Simulation summary

the splitting of surface-bound H$_2$O into surface-bound OH and one H adatom on Mo(110) with C6H5C2H5 preadsorbed at an areal density of 1.7 nm⁻² (1.75 nm² cell, PhEt: ethylbenzene) was studied in harmonic transition-state theory on optB88-vdW//rev-vdW-DF2 (remark: the same calculation in rev-vdW-DF2 missed its lab check on clean surfaces' barriers; the search may have missed a lower arrangement of the layer), where its log10 of the rate constant of the forward reaction in s⁻¹ at 200 °C equals 8.9, its log10 of the rate constant of the forward reaction in s⁻¹ at 300 °C equals 9.5, its log10 of the rate constant of the forward reaction in s⁻¹ at 400 °C equals 10.0 and its log10(k$_{rev}$/s⁻¹) at 300 °C, per site at unit coverages equals -2.6.

Within harmonic transition-state theory on RPBE//rev-vdW-DF2, CHCHCCHCHCHC* → CCHCHCHC* + C$_2$H$_2$* on Pt(111) is found to have a log10 of the rate constant of the forward reaction in s⁻¹ at 200 °C of 1.3, a log10 of the rate constant of the forward reaction in s⁻¹ at 300 °C of 3.5, a log10 of the rate constant of the forward reaction in s⁻¹ at 400 °C of 5.1 and a log10(k$_{rev}$/s⁻¹) at 300 °C, per site at unit coverages of -1.1.

the reaction SiH2I2* → SiHI2* + H* on Si-terminated CoSi2(111) precovered with 2.7 Me-amd per nm² (1.49 nm² cell, Me-amd: N,N'-dimethylacetamidinate) was studied in harmonic transition-state theory on rev-vdW-DF2 (remark: this method missed its lab check on clean surfaces' barriers; the layer has a lower arrangement that the search missed; the barrier may be too low, as DFT didn't follow the whole path), where its log10 of the rate constant of the forward reaction in s⁻¹ at 200 °C equals 8.1, its log10 of the rate constant of the forward reaction in s⁻¹ at 300 °C equals 8.8, its log10 of the rate constant of the forward reaction in s⁻¹ at 400 °C equals 9.4 and its common logarithm of the reaction probability per surface collision from the gas phase at 300 °C, layer blocking not included equals -1.7.

Within harmonic transition-state theory on RPBE//rev-vdW-DF2, N$_2$O* → NO* + N* on Ru(0001) precovered with 2.0 CH$_2$CHCHCH$_2$/nm² (1.02 nm² cell) is found to have a log10 of the rate constant of the forward reaction in s⁻¹ at 200 °C of 11.8, a log10 of the rate constant of the forward reaction in s⁻¹ at 300 °C of 12.0, a log10 of the rate constant of the forward reaction in s⁻¹ at 400 °C of 12.2, a log10(k$_{rev}$/s⁻¹) at 300 °C, per site at unit coverages of -5.6 and a common logarithm of the reaction probability per surface collision from the gas phase at 300 °C, layer blocking not included of -1.6.

Within harmonic transition-state theory on optB88-vdW//rev-vdW-DF2, the reaction Ir(CH2CHCHCH2)(Cp)* → Ir(CH2CHCHCH2)* + (Cp)* on Ir(211) precovered with 7.7 NH per nm² (1.82 nm² cell) (remark: the same calculation in rev-vdW-DF2 missed its lab check on clean surfaces' barriers; may be too fast, as any rise to the separated fragments isn't counted) is found to have a log10 of the rate constant of the forward reaction in s⁻¹ at 200 °C of -1.9, a log10 of the rate constant of the forward reaction in s⁻¹ at 300 °C of 0.5 and a log10 of the rate constant of the forward reaction in s⁻¹ at 400 °C of 2.2.

Within harmonic transition-state theory on RPBE//rev-vdW-DF2, the reaction cyclo[C(CH2CH2)CHCHCHCH]* → cyclo[C(CHCH2)CHCHCHCH]* + H* on Al/Ru-terminated RuAl(110) is found to have a log10 of the rate constant of the forward reaction in s⁻¹ at 200 °C of 10.7, a log10 of the rate constant of the forward reaction in s⁻¹ at 300 °C of 11.0, a log10 of the rate constant of the forward reaction in s⁻¹ at 400 °C of 11.3 and a log10(k$_{rev}$/s⁻¹) at 300 °C, per site at unit coverages of 5.0.

the surface reaction AlI_ad → Al_ad + I_ad on the Al termination of Ni$_2$Al$_3$(10$\bar{1}$1) was studied in harmonic transition-state theory on r²SCAN+rVV10//rev-vdW-DF2 (remark: the same calculation in rev-vdW-DF2 missed its lab check on barriers), where its log10 of the rate constant of the forward reaction in s⁻¹ at 200 °C equals 10.1, its log10 of the rate constant of the forward reaction in s⁻¹ at 300 °C equals 10.5, its log10 of the rate constant of the forward reaction in s⁻¹ at 400 °C equals 10.8, its log10(k$_{rev}$/s⁻¹) at 300 °C, per site at unit coverages equals 6.1 and its log10 of the fraction of gas-phase collisions with the surface that lead to reaction at 300 °C equals 0.0.

Within harmonic transition-state theory on rev-vdW-DF2, Si$_3$H$_8$* → SiH$_3$SiHSiH$_3$* + H* on F-precovered, Si-terminated TaSi$_2$(10$\bar{1}$2) (15.7 F/nm²) (1.53 nm² cell) (remark: this method missed its lab check on clean surfaces' barriers; the surface itself rearranges; the layer rearranges into a lower form than its reference; an adsorbed state may be short-lived; it may split as it lands; the layer has a lower arrangement that the search missed; counts from the reactant's rearranged layer; the top may be too high, as its layer is in a higher form than the reactant's; the search may have missed a lower arrangement of the layer; may include a further rebuilding of the surface) is found to have a log10 of the rate constant of the forward reaction in s⁻¹ at 200 °C of -1.7, a log10 of the rate constant of the forward reaction in s⁻¹ at 300 °C of 0.7 and a log10 of the rate constant of the forward reaction in s⁻¹ at 400 °C of 2.4.

CH$_3$CH(CH$_3$)NCH$_2$(ads) → CH$_3$CH(CH$_3$)NCH(ads) + H(ads) on Al-terminated NiAl(100) was studied in harmonic transition-state theory on rev-vdW-DF2 (remark: this method missed its lab check on barriers), where its log10 of the rate constant of the forward reaction in s⁻¹ at 200 °C equals 7.7, its log10 of the rate constant of the forward reaction in s⁻¹ at 300 °C equals 8.6, its log10 of the rate constant of the forward reaction in s⁻¹ at 400 °C equals 9.4, its log10(k$_{rev}$/s⁻¹) at 300 °C, per site at unit coverages equals 4.6 and its log10 of the fraction of gas-phase collisions with the surface that lead to reaction at 300 °C equals 0.0.

Within harmonic transition-state theory on r²SCAN+rVV10//rev-vdW-DF2, adsorbed SiH$_2$N(CH$_3$)$_2$ splitting into adsorbed N(CH$_3$)$_2$ and SiH$_2$ on tetragonal MoSi$_2$(110) with Mo/Si termination (remark: the same calculation in rev-vdW-DF2 missed its lab check on barriers) is found to have a log10 of the rate constant of the forward reaction in s⁻¹ at 200 °C of 6.8, a log10 of the rate constant of the forward reaction in s⁻¹ at 300 °C of 7.8, a log10 of the rate constant of the forward reaction in s⁻¹ at 400 °C of 8.5 and a log10(k$_{rev}$/s⁻¹) at 300 °C, per site at unit coverages of 5.9.

Within harmonic transition-state theory on rev-vdW-DF2, cyclo[C(CH$_3$)(SiCl$_2$)CHCHCHCH]* → (MeCp)* + SiCl$_2$* on the Si-terminated HfSi(210) surface (axes b < c < a) (remark: this method missed its lab check on barriers) is found to have a log10 of the rate constant of the forward reaction in s⁻¹ at 200 °C of 9.6, a log10 of the rate constant of the forward reaction in s⁻¹ at 300 °C of 10.5, a log10 of the rate constant of the forward reaction in s⁻¹ at 400 °C of 11.1 and a log10(k$_{rev}$/s⁻¹) at 300 °C, per site at unit coverages of 4.3.

Within harmonic transition-state theory on rev-vdW-DF2, SiH$_2$Cl$_2$* → SiHCl$_2$* + H* on I-precovered, Si-terminated Mo$_3$Si(110) (5.9 I/nm²) (1.35 nm² cell) (remark: this method missed its lab check on clean surfaces' barriers; an adsorbed state may be short-lived) is found to have a log10 of the rate constant of the forward reaction in s⁻¹ at 200 °C of 1.3, a log10 of the rate constant of the forward reaction in s⁻¹ at 300 °C of 3.1, a log10 of the rate constant of the forward reaction in s⁻¹ at 400 °C of 4.4 and a log10(k$_{rev}$/s⁻¹) at 300 °C, per site at unit coverages of 12.4.

Within harmonic transition-state theory on optB88-vdW//rev-vdW-DF2, *CH$_2$CCHC → *CHCCHC + *H over Rh(100) (remark: the same calculation in rev-vdW-DF2 missed its lab check on barriers) is found to have a log10 of the rate constant of the forward reaction in s⁻¹ at 200 °C of 10.7, a log10 of the rate constant of the forward reaction in s⁻¹ at 300 °C of 11.1, a log10 of the rate constant of the forward reaction in s⁻¹ at 400 °C of 11.4 and a log10(k$_{rev}$/s⁻¹) at 300 °C, per site at unit coverages of 7.0.

Within harmonic transition-state theory on rev-vdW-DF2, *MoO$_2$Cl$_2$ + *SiI$_3$ → *MoO$_2$Cl + *SiClI$_3$ on Si-terminated Mo$_5$Si$_3$(110) (remark: this method missed its lab check on barriers; close to its periodic image, so may depend on the cell's size; the barrier may be far too high, as the top wasn't joined to the reactant; no saddle, as the path falls straight to the products) is found to have a log10 of the forward rate coefficient in s⁻¹ per surface site at 200 °C, for unit coverages of the reactants of 8.6, a log10 of the forward rate coefficient in s⁻¹ per surface site at 300 °C, for unit coverages of the reactants of 9.6, a log10 of the forward rate coefficient in s⁻¹ per surface site at 400 °C, for unit coverages of the reactants of 10.3 and a log10(k$_{rev}$/s⁻¹) at 300 °C, per site at unit coverages of 5.3.

the reaction ZrI* + H* → Zr* + HI* on Si-terminated ZrSi2(021) (axes c < a < b) was studied in harmonic transition-state theory on optB88-vdW//rev-vdW-DF2 (remark: the same calculation in rev-vdW-DF2 missed its lab check on barriers; the path's real top is probably higher; probably too high; only an estimate, as no saddle converged), where its log10 of the forward rate coefficient in s⁻¹ per surface site at 200 °C, for unit coverages of the reactants equals -13.3, its log10 of the forward rate coefficient in s⁻¹ per surface site at 300 °C, for unit coverages of the reactants equals -8.4, its log10 of the forward rate coefficient in s⁻¹ per surface site at 400 °C, for unit coverages of the reactants equals -5.0 and its log10(k$_{rev}$/s⁻¹) at 300 °C, per site at unit coverages equals 12.4.

SiH$_2$Cl$_2$* dissociation to SiH$_2$Cl* + Cl* on the Si-terminated (011) surface of MnP-type RhSi, axes ordered b < a < c, with a precoverage of 12.6 Si per nm² (1.58 nm² cell) was studied in harmonic transition-state theory on r²SCAN+rVV10//rev-vdW-DF2 (remark: the same calculation in rev-vdW-DF2 missed its lab check on clean surfaces' barriers; the search may have missed a lower arrangement of the layer), where its log10 of the rate constant of the forward reaction in s⁻¹ at 200 °C equals 5.6, its log10 of the rate constant of the forward reaction in s⁻¹ at 300 °C equals 6.7, its log10 of the rate constant of the forward reaction in s⁻¹ at 400 °C equals 7.5 and its log10 of the fraction of gas-phase collisions with the surface that lead to reaction at 300 °C equals -5.6.